Simulation summary

At the r2SCAN level, tetragonal TiNb2O6 (P42/mnm, #136) shows a mass density of 5.37 g/cm^3, a cohesive energy E_c of 6.79 eV/atom and a DOS at the Fermi level of 0.316 per eV per atom.
According to PBE, cubic Cs3Bi (P213, #198) has a V/N of 54.6 Å^3/atom.
According to optB86b-vdW, rhombohedral Li4PdBr2 (R-3m, #166) has a net magnetization of 0.00 μB per atom.
At the r2SCAN+U level, Ti6O11 (C2/m) (remark: the magnetic order is undecided) shows a net magnetization of 0.12 μB per atom.
According to PET-MAD corrected by r2SCAN, by classical dynamics at 300 K, tetragonal Ba3Hf2Ta2O12 (P-4m2, #115) (temperature: 1200) has a linear expansion coefficient α at room temperature from MD with a DFT-corrected force field of 7.0 ppm/K.
According to r2SCAN+U, monoclinic CuMn2F6 (P21/c, #14) has an enthalpy of formation of -2.59 eV/atom.
According to PBE, GdZn3 (Pnma) has a V/N of 18.9 Å^3/atom.
At the PBE level, cubic U3Pd3Sb4 (I-43d, #220) shows a mass density of 10.91 g/cm^3, a ΔE vs. competing phases of -26 meV per atom, a cohesive energy E_c of 4.56 eV/atom and a DOS at the Fermi level of 1.66 per eV per atom.
According to r2SCAN, rhombohedral FeCo3CuAl3 (R-3m, #166) has a net magnetization of 0.72 μB per atom.
According to r2SCAN, tetragonal Sr2Mn2ZnP2O2 (I4/mmm, #139) has a V/N of 16.8 Å^3/atom.
According to PBE, hexagonal MgHf2Al3 (P63/mmc, #194) has a mass density of 7.03 g/cm^3, a ΔE vs. competing phases of 58 meV per atom, a cohesive energy E_c of 4.40 eV/atom and a DOS at the Fermi level of 0.58 per eV per atom.
According to r2SCAN, RbCuS (P63/mmc) has a relative mass loss Δm/m_0 for the first S removal step of 5.9 %.